wurtzstannite copper zinc silicon selenide by PBE -> volume 21.8 Å³/atom